DFT results

[r²SCAN] W3Al(100) surface (space group Pm-3n, No. 223): electron work function = 4.51 eV
[r²SCAN] Nb6VGe (space group Pm-3), (210) surface: electron work function = 4.25 eV
[r²SCAN] Fe2Rh2H(001) surface (space group Cmce, No. 64): electron work function = 4.74 eV
[r²SCAN] Fe4SiAs3(10-10) surface (space group P63/mmc, No. 194): electron work function = 4.76 eV
[r²SCAN] Nb2Tc (space group I4/mmm), (112) surface: electron work function = 3.53 eV
[r²SCAN] MgZr3N4(100) surface (space group I4/mmm, No. 139): electron work function = 2.06 eV
[r²SCAN] Nb3O(10-10) surface (space group R-3c, No. 167): electron work function = 3.55 eV
[GGA-PBEsol] AcVGe3(10-10) surface (space group P63/mmc, No. 194): electron work function = 3.74 eV
[r²SCAN] ZrFe2Co6Al3(100) surface (space group Immm, No. 71): electron work function = 4.47 eV
[r²SCAN] V2BeP (space group P21/m), (10-1) surface: electron work function = 4.48 eV
[r²SCAN] ZrWN2(011) surface (space group Pnma, No. 62): electron work function = 2.73 eV
[r²SCAN] MnFeB(111) surface (space group Cmcm, No. 63): electron work function = 4.74 eV
[r²SCAN] Cr2Mn3H5 (space group I4/mmm), (001) surface: electron work function = 4.05 eV
[r²SCAN] full-Heusler Co2MnSi(110) surface: electron work function = 4.71 eV
[r²SCAN] Mn4Cu2Au2N(114) surface (space group I4/mmm, No. 139): electron work function = 4.68 eV
[r²SCAN] Ni5Zn(11-20) surface (space group P63/mcm, No. 193): electron work function = 4.74 eV
[r²SCAN+rVV10] LaSbS(111) surface (space group P4/nmm, No. 129): electron work function = 3.51 eV
[r²SCAN] FeRu(02-21) surface (space group R-3m, No. 166): electron work function = 4.62 eV
[GGA-PBEsol] Fe4CoB3(310) surface (space group I4/mcm, No. 140): electron work function = 4.80 eV
[r²SCAN] NaLiGaGe(0001) surface (space group P-3m1, No. 164): electron work function = 2.41 eV
[r²SCAN] HfNi3H(111) surface (space group Pm-3m, No. 221): electron work function = 4.50 eV
[r²SCAN] MgMn2B4(110) surface (space group Immm, No. 71): electron work function = 4.38 eV
[r²SCAN] HfFe4Si2(021) surface (space group Pnnm, No. 58): electron work function = 4.25 eV
[r²SCAN] V3Co3GaGe2(30-32) surface (space group P-62m, No. 189): electron work function = 4.41 eV